Compound  Symmetry  Functional  Result
strontium palladium phosphide SrPd2P2  I4/mmm  r2SCAN  average atomic basin volume of strontium from Bader analysis 16.6 Å^3; average atomic basin volume of palladium from Bader analysis 17.8 Å^3; average atomic basin volume of phosphorus from Bader analysis 17.9 Å^3
Ce2SbS5Br  P21/c  r2SCAN  energy above the convex hull 7 meV atom⁻¹; atomisation energy per atom 4.51 eV/atom; density ρ 4.85 g cm⁻³; SOC-corrected formation energy -1.553 eV/atom
magnesium hafnium boride MgHfB4  Immm  r2SCAN  enthalpy of formation -0.57 eV/atom
rhodium copper boride Rh2CuB  Cmcm  r2SCAN  λ at the reflectance dip 720 nm; dip reflectivity R_dip 51 %
AgAsSeO6  P312  r2SCAN  electron DOS effective mass 0.39 m_e; CB effective density of states at 300 K 6.2e+18 per cm³; ΔE to next CB 2.63 eV; hole effective mass m_p* 1.5 m_e; m_h* (DOS) 7.7 m_e; valence band effective density of states N_v at 300 K 5.4e+20 per cm³
intermetallic Rh3Zn2Ga  Cmmm  r2SCAN  average Rh Bader charge -0.54 e; average Zn Bader charge 0.48 e; average Ga Bader charge 0.66 e
ordered Hf0.5Ti0.5Ni2  F-43m  r2SCAN  R at λ = 450 nm 57 %; R at λ = 550 nm 67 %; R at λ = 633 nm 70 %; R at λ = 650 nm 71 %
CuNiFe2Cr8S16  R3m  r2SCAN  volume 17.3 Å^3/atom